Calculated properties

At the rev-vdW-DF2 level, IrPt (space group I4₁/amd) shows a density of states N(E) averaged over approximately EF ± 0.2 eV of 1.169 states/eV per atom and an average Fermi velocity of 4.448 10⁵ m/s.

According to r2SCAN, A15 V₃Pt (space group Pm3̄n) (under uniaxial strain of -3% in the [111] direction, other dimensions fixed) has a density of states N(E) averaged over approximately EF ± 0.2 eV of 1.315 states/eV per atom and a longitudinal stress in uniaxial tension (+) or compression (−) of -11.55 GPa.

At the TM level, Ru₂CoNiAl₄ (space group P4mm) (same cell size and shape as Ru₂PtNiAl₄) shows a density of states N(E) averaged over approximately EF ± 0.2 eV of 0.585 states/eV per atom.

According to PBEsol, NiAs-type IrSn (space group P63/mmc) (at 12 GPa) has a density of states N(E) averaged over approximately EF ± 0.2 eV of 0.356 states/eV per atom and an average Fermi velocity of 8.446 10⁵ m/s.

At the PBEsol level, IrPd2Ge4 (space group P-1) (+2% uniaxial strain along [001], other dimensions held) (remark: doubtful: it relaxed to a cell whose proportions differ from the given one's by over 8%) shows a density of states N(E) averaged over approximately EF ± 0.2 eV of 0.307 states/eV per atom, a strain energy of 5.176 meV per atom and a longitudinal stress in uniaxial tension (+) or compression (−) of 5.170 GPa.

According to PBEsol, FePtCu2 (space group I-4m2) has a density of states N(E) averaged over approximately EF ± 0.2 eV of 0.769 states/eV per atom, an average Fermi velocity of 2.885 10⁵ m/s, an electron spin polarization in an energy window around EF of -62.20 %, a maximum site-projected spin moment of 2.894 μ_B, a magneto-crystalline anisotropy energy per atom (positive values indicate an easy axis) of 0.153 meV per atom and a magnetocrystalline anisotropy energy density (positive for an easy axis) of 1.973 MJ/m³.

At the PBEsol level, Ir₅Ni (space group P4/mmm) shows a density of states N(E) averaged over approximately EF ± 0.2 eV of 1.050 states/eV per atom.

At the optB86b-vdW level, Ta₂CrCo (space group P4/mmm) shows a density of states N(E) averaged over approximately EF ± 0.2 eV of 0.834 states/eV per atom and an average Fermi velocity of 3.004 10⁵ m/s.

At the r2SCAN level, HfSnS₃Te (space group P3m1) shows a density of states N(E) averaged over approximately EF ± 0.2 eV of 0.223 states/eV per atom.

According to OFR2, TaSi₂ (space group C2/m) (uniaxial [001] strain of -3%) has a density of states N(E) averaged over approximately EF ± 0.2 eV of 0.557 states/eV per atom.

According to r2SCAN, RbTlCu2F6 (space group I422) (at 4 GPa) has a density of states N(E) averaged over approximately EF ± 0.2 eV of 0.322 states/eV per atom.

At the r2SCAN+SOC level, Co₂FeB₂ (space group P4/mbm) shows a density of states N(E) averaged over approximately EF ± 0.2 eV of 0.764 states/eV per atom, a maximum site-projected spin moment of 2.410 μ_B and a maximum absolute local orbital moment of 0.036 μ_B.

According to r2SCAN+rVV10, VFe3 (space group I4/mmm) (on the lattice of VPt3) (remark: doubtful) has a density of states N(E) averaged over approximately EF ± 0.2 eV of 1.148 states/eV per atom, an average Fermi velocity of 2.441 10⁵ m/s, an electron spin polarization in an energy window around EF of -54.81 % and a maximum site-projected spin moment of 2.988 μ_B.

At the r2SCAN level, Rh₃Co₄Ni (space group Pmm2) shows a density of states N(E) averaged over approximately EF ± 0.2 eV of 0.835 states/eV per atom, an electron spin polarization in an energy window around EF of -38.43 % and a maximum site-projected spin moment of 2.046 μ_B.

At the AM05 level, delta-Al₃Ni₂ (under +1.5% shear between [11̄00] and [0001]) shows a density of states N(E) averaged over approximately EF ± 0.2 eV of 0.260 states/eV per atom, a strain energy of 0.866 meV per atom and a shear stress of 1.411 GPa.

According to PBEsol, MnCo₅Ga₂ (space group I4/mmm) ((110) biaxial strain, ε = -2%) has a density of states N(E) averaged over approximately EF ± 0.2 eV of 0.873 states/eV per atom, an electron spin polarization in an energy window around EF of -39.77 %, a maximum site-projected spin moment of 2.688 μ_B, a strain energy of 5.440 meV per atom and a direction-averaged in-plane stress σip (positive for tension) of -3.341 GPa.

At the rMS-RPBEl level, TaNb₂Mo₃ (space group P2/m) ((001) biaxial strain, ε = -1.5%) shows a density of states N(E) averaged over approximately EF ± 0.2 eV of 0.635 states/eV per atom.

According to PBEsol+SOC, Ce₂Se₂BrCl (space group P4̄m2) (uniaxial [001] strain of -1%) has a density of states N(E) averaged over approximately EF ± 0.2 eV of 2.782 states/eV per atom, a maximum site-projected spin moment of 0.864 μ_B and a maximum absolute local orbital moment of 1.074 μ_B.

At the LDA level, Tl2AlF6 (space group C2/m) shows a density of states N(E) averaged over approximately EF ± 0.2 eV of 0.344 states/eV per atom.

According to r2SCAN+rVV10, CrOs₃ (space group Pmmn) has a density of states N(E) averaged over approximately EF ± 0.2 eV of 0.761 states/eV per atom.

At the r2SCAN level, FeNi₄Zn₃ (space group P4/mmm) ((001) biaxial strain, ε = +1%) shows a density of states N(E) averaged over approximately EF ± 0.2 eV of 0.493 states/eV per atom, an electron spin polarization in an energy window around EF of -40.62 % and a maximum site-projected spin moment of 3.058 μ_B.

At the PBEsol level, Mo (space group P63/mmc) shows a density of states N(E) averaged over approximately EF ± 0.2 eV of 1.294 states/eV per atom, an average Fermi velocity of 5.163 10⁵ m/s and an energy relative to the body-centred cubic (bcc) structure of 441.8 meV per atom.

According to PBEsol, YbPt₅ (space group P6/mmm) (uniaxial [0001] strain of +0.8%) (remark: doubtful: two programs disagree under PBEsol) has a density of states N(E) averaged over approximately EF ± 0.2 eV of 0.586 states/eV per atom.

At the r2SCAN level, Ta₂Co₂Al (space group P4/mbm) ((001) biaxial strain, ε = +1.5%) (remark: doubtful: the k-mesh, or the interpolation on it, may be too coarse) shows a density of states N(E) averaged over approximately EF ± 0.2 eV of 0.632 states/eV per atom.